[DFT (LDA)] ScTaO4 (P2/m), 2D form, thickness 1 layer: VBM depth below vacuum = 8.34 eV
[HISS] GaBNP, In substitutional on Ga in a sheet, 1 out of 8: VBM depth below vacuum = 6.19 eV
[DFT (LDA)] ZrSn2S5Se (Cm), 2D form, thickness 1 layer: VBM depth below vacuum = 6.31 eV
[HISS] CBiO3 (R-3m), 2D form, 2-layer: VBM depth below vacuum = 6.04 eV
[mBEEF] KScSe2 (11-20) surface (R3m), d_slab = 9.8 Å: VBM depth below vacuum = 4.68 eV
[vdW-DF2] hexagonal perovskite BaNiO3 (11-20) surface, d_slab = 8.4 Å: VBM depth below vacuum = 5.37 eV
[HSE06+D3(BJ)] CaSn2S5 (Pmmn), 2D form, 3-layer: VBM depth below vacuum = 7.01 eV
[optB88-vdW] Li2O (100) surface (P42/mnm), d_slab = 10.7 Å: VBM depth below vacuum = 3.16 eV